Relaxed structures from a DFT study of these cases:
- H2O adsorbed on a full inhibitor layer of octylphosphonic acid (bound by OctPO3H2 → PC8H18O3* + ½ H2; 5.7 per nm²) on bare Ru(0001)
- the reaction C8H18O3P* + H2O → OctPO3H2 + OH* at a full inhibitor layer of octylphosphonic acid (bound by OctPO3H2 → PC8H18O3* + ½ H2; 5.7 per nm²) on bare Ru(0001)

They can include metastable forms and reference structures, such as a clean host or a free molecule. Learned potentials proposed many of the starting structures, and made any amorphous part.

A slab (C64H145O25P8Ru100), relaxed in r2SCAN+rVV10 with the first 50 atoms held:
342
Lattice="13.485 0 0 -6.7425 11.6784 0 0 0 37.5" pbc="T T F"
Ru 0 1.557 6
Ru 2.697 1.557 6
Ru 5.394 1.557 6
Ru 8.091 1.557 6
Ru 10.788 1.557 6
Ru -1.349 3.893 6
Ru 1.348 3.893 6
Ru 4.045 3.893 6
Ru 6.742 3.893 6
Ru 9.439 3.893 6
Ru -2.697 6.229 6
Ru 0 6.229 6
Ru 2.697 6.229 6
Ru 5.394 6.229 6
Ru 8.091 6.229 6
Ru -4.046 8.564 6
Ru -1.349 8.564 6
Ru 1.348 8.564 6
Ru 4.045 8.564 6
Ru 6.742 8.564 6
Ru -5.394 10.9 6
Ru -2.697 10.9 6
Ru 0 10.9 6
Ru 2.697 10.9 6
Ru 5.394 10.9 6
Ru 1.348 0.779 8.126
Ru 4.045 0.779 8.126
Ru 6.742 0.779 8.126
Ru 9.439 0.779 8.126
Ru 12.136 0.779 8.126
Ru 0 3.114 8.126
Ru 2.697 3.114 8.126
Ru 5.394 3.114 8.126
Ru 8.091 3.114 8.126
Ru 10.788 3.114 8.126
Ru -1.349 5.45 8.126
Ru 1.348 5.45 8.126
Ru 4.045 5.45 8.126
Ru 6.742 5.45 8.126
Ru 9.439 5.45 8.126
Ru -2.697 7.786 8.126
Ru 0 7.786 8.126
Ru 2.697 7.786 8.126
Ru 5.394 7.786 8.126
Ru 8.091 7.786 8.126
Ru -4.046 10.121 8.126
Ru -1.349 10.121 8.126
Ru 1.348 10.121 8.126
Ru 4.045 10.121 8.126
Ru 6.742 10.121 8.126
Ru 2.697 1.557 10.241
Ru 5.403 1.562 10.24
Ru 8.09 1.561 10.249
Ru 1.352 3.89 10.241
Ru -5.401 10.901 10.245
Ru -2.696 10.887 10.237
Ru 0 10.89 10.235
Ru -0.007 1.556 10.251
Ru 10.783 1.563 10.254
Ru -1.354 3.902 10.253
Ru 4.051 3.899 10.257
Ru 6.747 3.899 10.272
Ru 9.435 3.903 10.267
Ru -2.697 6.239 10.278
Ru -0.005 6.227 10.254
Ru 2.706 6.222 10.269
Ru 5.4 6.228 10.286
Ru 8.094 6.232 10.283
Ru -4.046 8.556 10.272
Ru -1.361 8.558 10.272
Ru 1.347 8.555 10.26
Ru 4.051 8.555 10.269
Ru 6.745 8.555 10.268
Ru 2.696 10.901 10.253
Ru 5.39 10.893 10.251
Ru 4.054 0.772 12.239
Ru 6.694 0.737 12.276
Ru 1.356 0.793 12.263
Ru 9.423 0.778 12.292
Ru 12.119 0.775 12.283
Ru 0.004 3.127 12.282
Ru 2.705 3.098 12.261
Ru 5.4 3.09 12.29
Ru 8.101 3.089 12.294
Ru 10.805 3.139 12.29
Ru 1.332 5.424 12.269
Ru 4.057 5.438 12.321
Ru 6.758 5.449 12.344
Ru -1.345 5.459 12.274
Ru 9.458 5.472 12.335
Ru 0.001 7.778 12.3
Ru 2.7 7.765 12.302
Ru 5.42 7.787 12.33
Ru 8.091 7.79 12.297
Ru -4.048 10.146 12.277
Ru 1.34 10.102 12.276
Ru 4.034 10.12 12.287
Ru 6.747 10.13 12.28
Ru -1.341 10.181 12.284
Ru -2.713 7.816 12.357
O -1.021 11.471 13.946
O 2.805 2.988 14.337
O 6.824 10.274 14.349
O 9.358 0.653 14.361
O 1.415 0.802 14.396
O 12.077 0.85 14.378
O 8.23 3.088 14.354
O 11.022 3.235 14.398
O 1.189 5.329 14.36
O 0.184 7.657 14.438
O 3.858 10.109 14.425
O 1.315 10.152 14.383
O 9.416 5.406 14.52
O 5.28 8.077 14.547
O -4.108 10.387 14.531
H -0.298 11.056 14.459
O -0.007 2.933 14.603
O 5.297 3.156 14.596
H 6.005 3.892 14.643
O 6.9 5.152 14.594
O 4.01 5.277 14.554
O -3.127 8.179 14.61
H 4.662 8.907 14.585
H 0.715 2.239 14.671
O 2.635 7.403 14.733
H -3.868 9.385 14.687
H 3.336 6.676 14.773
P 2.586 10.889 14.849
P 12.044 2.258 14.921
P -5.502 11.059 14.91
P 3.879 3.819 14.979
P 8.276 4.482 14.958
P 1.221 6.693 14.993
H -2.876 5.892 15.443
H -0.483 8.463 15.394
H 6.156 5.853 15.734
O 7.601 8.113 15.759
P -2.464 7.921 15.947
P 6.141 7.925 15.89
O -2.216 6.375 16.056
O -1.138 8.704 16.152
O 5.779 6.496 16.418
H 7.214 0.139 16.492
H 5.241 9.98 16.601
C 2.462 10.953 16.637
C 11.837 2.11 16.697
C 8.332 4.182 16.741
C -5.745 11.107 16.683
H 10.807 1.745 16.794
H 2.518 3.547 16.841
C 3.61 3.575 16.751
C 1.012 6.409 16.757
H 6.657 11.241 16.754
H 8.464 1.267 16.934
H 3.953 2.552 16.946
H 9.122 3.433 16.866
H -0.036 6.108 16.856
H 4.181 8.635 16.914
H 12.483 1.298 17.04
H 7.394 3.657 16.961
H 1.604 5.51 16.959
C 5.219 8.971 17.016
H 2.251 9.939 16.984
C 8.116 0.244 17.103
H 1.485 1.485 17.108
H -2.001 4.195 17.149
H -3.546 9.601 17.087
H -5.554 10.101 17.059
H 3.426 11.243 17.061
C -3.373 8.551 17.35
H 7.926 6.202 17.38
H -4.348 8.07 17.408
C 1.665 0.494 17.54
H -0.387 3.641 17.544
H 3.901 5.578 17.458
H 0.852 8.429 17.501
H 2.753 0.362 17.558
C -1.444 3.347 17.559
C 4.197 4.566 17.743
H 5.288 4.565 17.683
C 8.531 5.352 17.7
H 9.574 5.679 17.659
H 2.436 7.694 17.747
C 1.357 7.497 17.767
H -1.573 8.855 18.511
C 5.623 8.953 18.486
C 7.772 0.033 18.576
H 6.684 9.2 18.602
H 6.389 1.696 18.707
C -2.596 8.502 18.668
H 0.313 10.885 18.668
H 4.885 10.941 18.814
H -0.01 0.442 18.873
H 5.493 7.944 18.892
C 1.084 0.42 18.95
H 10.534 2.776 18.976
C 11.595 3.066 18.989
H -2.521 7.468 19.024
C 8.17 4.999 19.139
H 3.712 9.688 19.123
H 1.929 11.391 19.118
H 2.686 4.189 19.233
C 3.776 4.313 19.182
H 7.152 4.59 19.171
H -0.143 6.89 19.176
C 0.935 7.09 19.175
C 7.232 1.273 19.27
H 8.016 2.04 19.253
C 4.769 9.946 19.265
H -3.321 10.401 19.316
H 12.136 2.191 19.37
H 1.419 6.142 19.447
H -5.42 11.122 19.387
H 1.238 2.494 19.486
H 4.204 3.368 19.544
H 8.825 4.199 19.506
H -2.223 5.111 19.572
H 3.727 6.385 19.736
H 7.606 6.994 19.689
C -3.269 9.38 19.714
C 1.514 1.518 19.907
H -4.307 9.053 19.858
H 0.798 9.098 19.924
H 2.607 1.528 20.008
C -1.697 4.226 19.953
H -0.634 4.498 19.992
H 5.271 5.615 20.03
H 9.282 6.61 20.024
C 4.187 5.457 20.101
C 8.265 6.201 20.068
C 1.25 8.145 20.225
H 2.333 8.326 20.255
H 5.842 0.517 20.746
C 6.825 1.008 20.717
C 5.058 10.051 20.753
H 10.996 0.361 20.906
H -1.521 9.737 20.919
H 6.107 10.334 20.912
H 6.163 3.022 21.136
C -2.564 9.426 21.06
H 7.533 0.293 21.157
H -0.219 1.299 21.158
H 4.927 9.07 21.23
H 3.097 10.769 21.248
C 0.871 1.359 21.279
H 10.229 3.632 21.309
C -2.191 3.9 21.355
C 4.14 11.072 21.415
C 7.919 5.914 21.522
H -2.525 8.419 21.498
C 6.812 2.258 21.584
H 7.821 2.69 21.59
H 2.72 5.006 21.603
C 3.791 5.24 21.554
H 6.911 5.486 21.588
H -0.318 7.579 21.58
C 0.759 7.785 21.62
H -3.301 11.377 21.563
H 1.173 0.398 21.713
H -1.675 3.002 21.718
H 0.882 3.439 21.828
H 4.307 4.354 21.948
H 8.594 5.144 21.916
H 1.232 6.85 21.95
H -2.495 5.935 21.98
H 7.325 7.926 21.999
C -3.258 10.38 22.023
H 3.53 7.309 22.07
H -4.302 10.062 22.153
C 1.205 2.478 22.252
H 9.016 7.586 22.307
H 0.547 9.811 22.306
H 2.295 2.552 22.367
C -1.997 5.03 22.355
H -0.93 5.28 22.419
C 4.078 6.438 22.45
H 5.141 6.702 22.385
C 8.007 7.159 22.394
C 1.023 8.88 22.644
H 2.099 9.095 22.683
C 4.368 11.265 22.906
H 10.206 1.536 22.964
H 5.317 1.702 23.024
C 6.375 1.989 23.018
H 5.4 11.598 23.08
H -1.556 10.825 23.257
H 9.116 0.226 23.367
H 6.925 1.121 23.401
H 4.269 10.301 23.423
C -2.594 10.492 23.385
C 10.139 0.591 23.517
H -0.524 2.222 23.495
C 0.562 2.292 23.62
H 6.072 4.063 23.578
H 9.893 4.462 23.677
C -2.525 4.709 23.747
H 3.318 0.745 23.83
C 6.601 3.179 23.94
H 2.638 5.914 23.949
C 3.694 6.203 23.905
C 7.697 6.922 23.865
H -2.539 9.499 23.852
H 0.879 1.33 24.039
H 7.664 3.435 23.986
H 6.691 6.498 23.961
H -0.552 8.328 23.988
C 0.52 8.542 24.04
H -2.034 3.806 24.125
H 0.584 4.383 24.19
H 4.254 5.344 24.294
H 8.379 6.163 24.263
H 7.134 8.971 24.304
C -3.322 11.447 24.321
H -2.779 6.774 24.355
H 0.997 7.616 24.382
H 3.364 8.277 24.427
H -4.344 11.081 24.478
C 0.899 3.414 24.59
C -2.32 5.854 24.728
C 7.805 8.197 24.69
H -4.664 8.598 24.651
H 0.293 10.584 24.729
H 1.976 3.469 24.767
C 3.931 7.418 24.79
H 4.986 7.703 24.798
H -1.256 6.056 24.874
C 10.385 0.844 24.997
H 6.261 2.977 24.958
C 0.777 9.656 25.044
H 1.846 9.861 25.138
H 11.388 1.245 25.164
H 9.667 1.559 25.407
H 5.121 0.355 25.529
H 0.407 3.279 25.556
H 3.559 11.598 25.574
H -2.757 5.636 25.705
H 7.553 8.028 25.738
C -2.624 11.618 25.662
H 3.628 7.233 25.823
H 0.397 9.405 26.037
H -2.515 10.657 26.172
H 3.565 0.609 26.323
